HSE06 run on wakefieldite (YVO4), H interstitial defect (H_i) finished: luminescence band width at 300 K for capture of a hole by the defect with charge 0 = 0.78 eV
DD-RSH-CAM run on rutile TiO2 [P42/mnm, no. 136], Ir substituting for Ti (IrTi) (remark: further charges may be stable) finished: luminescence band width at 300 K for capture of a hole by the defect with charge -1 = 0.60 eV
r2SCAN+rVV10 with HSE06 band edges run on orthorhombic GeS2 [Fdd2, no. 43], Ga substituting for Ge (GaGe), site at 0 0 0, multiplicity 8, Wyckoff letter a (remark: further charges may be stable) finished: emission FWHM at 300 K for electron capture in charge state 0 = 0.52 eV
r2SCAN with HSE06 band edges run on PbTi3O7 [P21/m, no. 11], antisite Ti on the Pb sublattice (TiPb) (remark: further charges may be stable) finished: luminescence band width at 300 K for capture of a hole by the defect with charge +1 = 0.66 eV
r2SCAN with HSE06 band edges run on BiCdS2Br [C2/m, no. 12], Fe substituting for Cd (FeCd), site at 0 0 0, multiplicity 2, Wyckoff letter a finished: emission FWHM at 300 K for electron capture in charge state +1 = 0.34 eV
r2SCAN+rVV10 with HSE06 band edges run on Ag2CdSnSeS3 [Cm, no. 8], Sb substituting for Sn (SbSn) finished: luminescence band width at 300 K for capture of a hole by the defect with charge 0 = 0.30 eV
r2SCAN with HSE06 band edges run on MgGaF5 [C2221], Er on Mg's site finished: luminescence band width at 300 K for capture of a hole by the defect with charge 0 = 0.98 eV
r2SCAN with HSE06 band edges run on ordered ZnSe0.25S0.75 [P-43m, no. 215], interstitial S (S_i) finished: emission FWHM at 300 K for electron capture in charge state +1 = 0.36 eV
r2SCAN with HSE06 band edges run on Ba6Sc2Al4O15 [P2/c, no. 13], antisite Al on the Sc sublattice (AlSc) (remark: further charges may be stable) finished: emission FWHM at 300 K for electron capture in charge state +1 = 0.75 eV
r2SCAN with HSE06 band edges run on scheelite-type CaSeO4, Li substituting for Ca (LiCa) finished: emission FWHM at 300 K for electron capture in charge state 0 = 0.76 eV
r2SCAN with HSE06 band edges run on Y2(CN2)3 [R-3c], P on N's site (remark: further charges may be stable) finished: emission FWHM at 300 K for electron capture in charge state +1 = 0.61 eV
r2SCAN with HSE06 band edges run on CaGeO3 wollastonite, F substituting for O (FO), site multiplicity 2, Wyckoff letter i, coordinates 0.23, 0.64, 0.54 finished: luminescence band width at 300 K for capture of a hole by the defect with charge -1 = 0.74 eV